crystal, system, functional, remark, "removal energy (at the easiest site found, with any ligands taken from the surface) [eV]"
initially adsorbate-free hexagonal La₂O₃(0001) bearing 5.8 adsorbed HF per nm², "removal of one surface atom as LaF3(g), 1.20 nm² surface cell", rev-vdW-DF2//r2SCAN+rVV10, "not checked against measurements; a rebuilt layer, which a real surface needn't reach; an upper bound", 7.51
"H-terminated Ge(110) surface, one H atop each top Ge atom, after Cl substitution of 4.4 H nm⁻²", "removal of one surface atom as GeCl4(g), 1.36 nm² surface cell", r2SCAN+rVV10, not checked against measurements; an upper bound, 5.49
"initially unpassivated silicon (111), 2×2 adatom model with rest atoms, after adsorbing 10.4 chlorine atoms per nm²", "removal of one surface atom as SiCl4(g), 1.53 nm² surface cell", RPBE//r2SCAN+rVV10, "not checked against measurements; a rebuilt layer, which a real surface needn't reach; an upper bound", -0.60
"initially bare Ag(111), after adsorbing 4.6 O per nm²", "removal of one surface atom as Ag(g), 0.86 nm² cell", rev-vdW-DF2//r2SCAN+rVV10, "not checked against measurements; a rebuilt layer, which a real surface needn't reach; an upper bound", 2.99
"initially bare GaN(10-10), after adsorbing 4.1 HBr per nm²", "removal of one surface atom as NH3(g), 0.99 nm² cell", rev-vdW-DF2//r2SCAN+rVV10, not checked against measurements; an upper bound, 5.58
"rearranged form of hydroxylated tetragonal SrTiO3(001), SrO-ended, with OH that bridge two Sr and lattice OH, after replacing 5.0 OH per nm² by Cl", "removal of one surface atom as SrCl2(g), 1.21 nm² cell", rev-vdW-DF2//r2SCAN+rVV10, "not checked against measurements; a rebuilt layer, which a real surface needn't reach; an upper bound", 3.67
"fluorinated TiO₂ anatase (001) carrying 4.7 atop F per square nanometre, after each of 2.3 O per square nanometre was replaced by 2 F", "removal of one surface atom as TiF4(g), 1.28 nm² surface cell", rev-vdW-DF2//r2SCAN+rVV10, "not checked against measurements; a rebuilt layer, which a real surface needn't reach; an upper bound", 4.11
"bare ZrN(100) following sulfur adsorption, 1.2 × 10¹⁴ cm⁻² S added", "removal of one surface atom as Zr(g), 0.84 nm² surface cell", RPBE//r2SCAN+rVV10, not checked against measurements; an upper bound, 8.38
"initially bare In0.5Ga0.5As(110), after adsorbing 8.2 Cl per nm²", "removal of one surface atom as InCl3(g), 1.46 nm² cell", RPBE//r2SCAN+rVV10, "not checked against measurements; a rebuilt layer, which a real surface needn't reach; an upper bound; the alloy is an ordered stand-in", 0.50
rearranged configuration of a-InGaZnO₄ with surface OH after HCl adsorption at 5.2 molecules/nm², "removal of one surface atom as ZnCl2(g), 1.16 nm² surface cell", RPBE//r2SCAN+rVV10, "not checked against measurements; a rebuilt layer, which a real surface needn't reach; an upper bound; one patch of a glass that a learned potential made", 1.12
"AlN(0001) at 3 F per 4 top-layer Al, in which 3.0 N atoms per nm² have each been replaced by 3 F", "removal of one surface atom as AlF3(g), 1.00 nm² surface cell", HSE06//r2SCAN+rVV10, "not checked against measurements; a rebuilt layer, which a real surface needn't reach; an upper bound; the polar slab has an unscreened field", 2.49
"Y₂O₃(111) (bixbyite phase, hydroxylated, 3.1 μ-OH/nm²) + 0.5 adsorbed HCl/nm²", "removal of one surface atom as H2O(g), 1.94 nm² surface cell", RPBE//r2SCAN+rVV10, not checked against measurements; an upper bound, 1.61
"Au(111) surface carrying 20.6 adsorbed fluorine atoms per nm², with no termination before adsorption", "removal of one surface atom as AuF(g), 0.87 nm² surface cell", rev-vdW-DF2//r2SCAN+rVV10, "not checked against measurements; a rebuilt layer, which a real surface needn't reach; an upper bound", 2.88
initially bare (111)-oriented Cu₂O after a surface uptake of 7.3 × 10¹⁴ HBr/cm², "removal of one surface atom as H2O(g), 1.24 nm² surface cell", RPBE//r2SCAN+rVV10, "not checked against measurements; a rebuilt layer, which a real surface needn't reach; an upper bound", -0.04
"initially bare Pd(111), after adsorbing 1.3 O per nm²", "removal of one surface atom as PdO(g), 0.79 nm² cell", RPBE//r2SCAN+rVV10, not checked against measurements; an upper bound; its electronic state is in doubt; r2SCAN+rVV10's magnetism here may be an artefact, 4.63
"H-covered buckled-dimer Si₀.₅Ge₀.₅(100)-p(2×2) (6.5 H per nm², starting from the bare surface)", "removal of one surface atom as GeH4(g), 1.23 nm² surface cell", RPBE//r2SCAN+rVV10, not checked against measurements; an upper bound; one random arrangement of the alloy, 3.92